DFT results

r2SCAN meta-GGA predicts that RbNbV2O8 [Pnma] has a distance to the next valence band of 0.00 eV. r2SCAN meta-GGA predicts that Ag2 Ca1 F8 Hf1 [Pmmm] has a distance to the next valence band of 0.00 eV. r2SCAN+rVV10 gives Cu2AsBr5 [P1] a distance to the next valence band of 0.08 eV. r2SCAN+rVV10 gives half-Heusler LiCdSb a distance to the next valence band of 0.00 eV. r2SCAN meta-GGA gives As1 Ca1 F1 Mg1 O4 [C2/c] a distance to the next valence band of 0.01 eV. r2SCAN+rVV10 predicts that La1 Li3 Te3 [R-3] has a distance to the next valence band of 0.00 eV. r2SCAN+rVV10 predicts that Fr2 Ni1 P2 [Cmcm] has a distance to the next valence band of 0.41 eV. r2SCAN+rVV10 predicts that C24H12Br2F8N6O2 [P-1] has a distance to the next valence band of 0.00 eV. r2SCAN meta-GGA gives Ag1 Li1 O2 [P42/mmc] a distance to the next valence band of 0.54 eV. r2SCAN+rVV10 gives CdAl2Te2Se2 [P1] a distance to the next valence band of 0.12 eV. r2SCAN+rVV10 gives Cl8 Pb1 Rb3 Tl3 [R-3m] a distance to the next valence band of 0.00 eV. r2SCAN meta-GGA gives O8 Sn1 Ta2 Zn2 [C2/c] a distance to the next valence band of 0.07 eV.